First-principles data

H interstitial in amorphous In-Zn-O (In:Zn = 5:1), 174-atom supercell, sample 5, EF at the CBM, referenced to ½H2 by DD-PBE0 (remark: a learned potential made the glass; not checked against measurements) → defect formation energy at the lowest-energy site, q = +1 -1.38 eV, lowest formation energy over sites at charge -1, considering only hydride configurations at -1 0.61 eV
amorphous In-Ga oxide (In:Ga = 3:1), In atom (neighbours O at 2.17, 2.24, 2.24, 2.24 and 2.31 Å; nearest metal Ga at 2.96 Å; 1.95 Å from the defect) with the most spin in its sphere at an O vacancy holding one H (charge 0; as H on metal; the missing O was bonded to 4 In; nearest metals In at 1.9 Å, In at 2.0 Å, In at 2.4 Å, In at 3.8 Å and In at 3.8 Å) by LAK on r²SCAN geometries (remark: a learned potential made the glass; it may ionize in a larger cell; this form is never the stable one in HSE06) → integrated s spin density within the atom's PAW sphere 0.141 electrons, l = 1 projected spin population in the atom's PAW augmentation sphere 0.068 electrons, d contribution to the atomic spin moment inside the PAW sphere 0.003 electrons
gas-phase dissociative electron attachment e⁻ + GeCl2(NCMe) → GeCl2⁻ + MeCN, NCMe: acetonitrile by CCSD(T)//ωB97X-D3(BJ) (remark: not checked against measurements) → thermochemical threshold at 0 K -0.98 eV
the reaction CH3N* → CH3* + N* on Mo(321) by optB88-vdW//rev-vdW-DF2 (remark: not checked against measurements) → energy change of the surface reaction, each species adsorbed on its own -0.66 eV
dissociation of MoS3 into MoS2 and S in the gas phase by ωB97M-V//ωB97X-D3(BJ) (remark: not checked against measurements) → 0 K bond dissociation energy 4.00 eV
a-Ta2O5 slab with 4.7 surface OH per nm², bis(ethylcyclopentadienyl)ruthenium adsorbed on a full inhibitor layer of trimethoxy(propyl)silane (bound by Si(nPr)(OMe)3 + H* → SiC5H13O2* + CH4O; 1.6 per nm²), 1.27 nm² supercell by r²SCAN+rVV10 (remark: not checked against measurements; one patch of a glass that a learned potential made; the slab has a lower form) → adsorption energy for molecular (undissociated) adsorption, negative if favourable -0.93 eV
bixbyite In2O3 (Ia-3), Sn on In's site next to a vacancy of In, charge -1, spin 1/2, on the In site with 6 O at a mean 2.18 Å and the In site with 6 O at a mean 2.19 Å, about C1 symmetry, nucleus: In with 6 O at 2.12 to 2.23 Å, 4.7 Å from the atom with the most spin by HSE06 (remark: this charge is never the stable one) → site spin magnetisation (Voronoi-cell integration) 0.000 electrons, PAW-sphere s spin population of the atom -0.001 electrons, integrated d spin density inside the atomic PAW sphere 0.001 electrons
L11 PtCu (R-3m), r2SCAN structure by r2SCAN → ballistic conductance per unit area across the (0001) plane 0.505 ×10¹⁵ S/m², ballistic conductance per unit area across the (10-10) plane 1.00 ×10¹⁵ S/m², ballistic conductance per unit area across the (11-20) plane 1.04 ×10¹⁵ S/m², ballistic conductance per unit area across the (10-11) plane 1.01 ×10¹⁵ S/m²
InP(110) surface carrying 16.3 adsorbed hydrogen atoms per nm², with no adsorbates beforehand, reaction 1/2 H2(g) → H(surface), 1.47 nm² surface cell by r²SCAN+rVV10 (remark: this method missed its lab check on metals; a rebuilt layer, which a real surface needn't reach) → avg. reaction energy, zero to current coverage 0.00 eV, average ΔE of reaction over the coverage range from 12.2 per nm² to the present coverage 0.15 eV
dried a-SiO2 with strained, exposed Si atoms and 1.4 free OH groups per nm², C atom (in C7H6O; bonded to 3 C) of reacted benzaldehyde (inserted into a surface Si-O bond), adsorbate coverage of 0.69 per nm² by HSE06 ΔSCF on r²SCAN+rVV10 geometries (remark: not checked against measurements; one small patch, and a learned potential made the glass; the surface is metastable, as it has a lower form; other products may be lower) → core-level C 1s binding-energy shift (relative to C bonded to 3 C in gaseous benzaldehyde) -0.84 eV
gaseous Ru(CO)2(NH3)⁺, doublet, cation of: amminedicarbonylruthenium by ωB97X-D3(BJ) → Hirshfeld charge of the ruthenium atom 0.53 e, lowest Hirshfeld charge on any carbonyl ligand 0.06 e, maximum Hirshfeld partial charge among the CO ligands 0.08 e, Hirshfeld fragment charge of the coordinated ammonia molecule 0.34 e, Hirshfeld spin population on the Ru atom 0.98, minimum Hirshfeld spin population on a single CO ligand 0.00
cubic diamond (C), Ba(C) by r2SCAN (remark: the spin is unsure) → unpaired electron count at charge +2 2, unpaired electron count at charge +1 1, unpaired electron count at charge 0 0.0, unpaired electron count at charge -1 1, unpaired electron count at charge -2 0.0, local magnetic moment on the Ba atom in charge state +2, within its PAW sphere 0.17 Bohr magnetons
periclase (MgO), C(O), charge +3, spin 1/2, about Cs symmetry, nucleus: Mg with 5 O at 1.96 to 2.15 Å and 1 C at 2.19 Å, 2.19 Å from the atom with the most spin, mean of 2 alike by DD-PBE0 on HSE06 geometries (remark: this charge is never the stable one; the sign means little, as η is near 1) → magnesium-25 quadrupole coupling constant eQV_zz/h 2.29 MHz
near-interfacial H_i defect in an a-Al2O3/a-In3GaZn2O8 stack, z = 5.8 Å into a-Al2O3 (z = 0 at interface 1), nearest bonded atoms 1 O at q = +1 and 2 Al at q = -1, εF = ε_VBM of a-In3GaZn2O8, μ set by molecular H2 by HISS (remark: one site in one model; not checked against measurements) → ΔEf, charge state 0 2.58 eV
threefold-coordinated C atom (Si_3≡C•) near the interface of SiO2 on polar 4H-SiC faces, 0.8 Å into the 4H-SiC from interface 2, the C face, (000-1), of 4H-SiC against SiO2, total charge 0, reaction: C-H + HF → C-F + H2 by r2SCAN (remark: one path at one site in one model; not checked against measurements) → initial-state energy relative to the isolated neutral passivated site and gas-phase HF -0.24 eV, relative energy of the transition structure (zero: neutral passivated defect alone + gaseous HF) 5.00 eV, EFS relative to isolated neutral passivated site + HF(g) 1.98 eV, total-energy change from separated reactants to separated products 1.90 eV
atomic I adsorbate/tetragonal MoSi2(112) (Si-terminated) by r²SCAN+rVV10//rev-vdW-DF2 (remark: the same calculation in rev-vdW-DF2 missed its lab check on binding energies) → ΔG_ads (harmonic approximation, 200 °C, 10 Pa) -1.80 eV, ΔG_ads (harmonic approximation, 300 °C, 10 Pa) -1.60 eV, ΔG_ads (harmonic approximation, 400 °C, 10 Pa) -1.40 eV